DFT results

| Compound | Space group | Case | Functional | Total magnetic moment per atom [Bohr magnetons per atom] |
|---|---|---|---|---|
| cesium potassium nickel oxide Cs$_2$K$_2$NiO$_4$ | Cm, monoclinic | - | LDA | 0.22 |
| intermetallic FeCo$_5$Al$_6$ | Cmmm, orthorhombic | (010) facet, 6.0 Å film | HSE06 | 0.73 |
| intermetallic Fe$_3$RuCo$_2$Ni$_2$ | Fmm2, orthorhombic | - | HSE06 | 1.93 |
| Br<sub>2</sub>Cl<sub>4</sub>Rb<sub>2</sub>Ru | I4/mmm, no. 139 | (100) face, 14.2 Å thick film | r2SCAN | 0.22 |